Task: estimate the PBEsol result for the band of the O-H stretch of weakly hydrogen-bonded OH bonded to Hf and Si (one mode per cell) at the reacting site after the step O-HfI3* + NH3 → O-HfI2(NH2)* + HI (earlier: HfI4 binds at O-H and loses I as HI) on OH-terminated α-cristobalite SiO2(101) with 4.9 single Si-OH groups per nm² (1.6 nm² supercell) (remark: such values missed their lab check in r2SCAN+rVV10; another conformer than in r2SCAN+rVV10; the product may have lower forms).
Answer: harmonic vibrational frequency 3472 cm-1